[Meep, on r2SCAN] rhombohedral Re₃H (R-3c), gap: HSE06: mask's difference in best focus between two pitches = 10.5 nm, contrast of the mask's dense lines = 90.6 %
[Meep, on r2SCAN with the gap of HSE06] orthorhombic BiPtIr₂Hf₂ScSb₂ (Imm2), gap: HSE06: mask's difference in best focus between two pitches = 5.7 nm, contrast of the mask's dense lines = 94.6 %
[Meep, on r2SCAN] orthorhombic Re₃Mo₄W₅C₁₂ (Amm2), gap: HSE06: mask's difference in best focus between two pitches = 6.2 nm, contrast of the mask's dense lines = 97.8 %
[an index that was given by hand] Heusler Ru2TaAl (Fm-3m), gap: HSE06 (remark: with an index that was given by hand): mask's difference in best focus between two pitches = 5.3 nm, thickness for an optical density of 3 at 193 nm = 52 nm, contrast of the mask's dense lines = 97.1 %, film's refractive index n at 193 nm = 2.20, film's extinction coefficient k at 193 nm = 2.00
[an index that was given by hand] orthorhombic Be₃Hg₂Se₃ (Pmm2), gap: HSE06 (remark: with an index that was given by hand): mask's difference in best focus between two pitches = 9.5 nm, thickness for an optical density of 3 at 193 nm = 58 nm, contrast of the mask's dense lines = 99.6 %, film's refractive index n at 193 nm = 5.30, film's extinction coefficient k at 193 nm = 1.58
[Meep, on r2SCAN] orthorhombic ZrHfO (Cmmm), gap: HSE06: mask's difference in best focus between two pitches = 7.8 nm, contrast of the mask's dense lines = 94.8 %
[Meep, on r2SCAN+rVV10] HgTaSeS (Pc), gap: HSE06: mask's difference in best focus between two pitches = 5.8 nm, contrast of the mask's dense lines = 96.3 %
[Meep, on r2SCAN] orthorhombic Ir₄NiW₅ (Pmma), gap: HSE06: mask's difference in best focus between two pitches = 10.2 nm, contrast of the mask's dense lines = 91.7 %
[Meep, on r2SCAN] orthorhombic IrLaSb₃ (Pbcm), gap: HSE06: mask's difference in best focus between two pitches = 8.7 nm, contrast of the mask's dense lines = 93.4 %
[Meep, on r2SCAN] monoclinic Os₃ReBaSi₄ (Cm), gap: HSE06: mask's difference in best focus between two pitches = 5.8 nm, contrast of the mask's dense lines = 96.6 %